r²SCAN+rVV10//rev-vdW-DF2 run on reaction Al(acac)(CH3)* → Al(acac)* + CH3* on Al-terminated NiAl(100), acac: acetylacetonate (remark: this method puts whole depositions too far uphill) finished: reaction energy (each species adsorbed separately) = 0.63 eV
LAK with a full core hole on r²SCAN geometries run on amorphous In-Ga-Zn-O (In:Ga:Zn = 1:3:6), O atom (neighbours Zn at 1.89 Å (which has 4 O), Zn at 1.90 Å (4 O), Zn at 2.05 Å (4 O), Zn at 2.05 Å (4 O)), quenched, defect-free, sample ID 7, 1 eV broadening applied, energy calibrant: measured ZnO peak (remark: such values missed their lab check; a learned potential made the glass) finished: onset of the O K-edge absorption (where the cross-section reaches 0.25 Mb) = 531.82 eV, centroid of the O K-edge absorption (over 528 to 548 eV) = 538.89 eV, peak energy of the O K-edge absorption (1st of 3 peaks) = 533.7 eV, peak energy of the O K-edge absorption (2nd of 3 peaks) = 536.5 eV, peak energy of the O K-edge absorption (3rd of 3 peaks) = 543.5 eV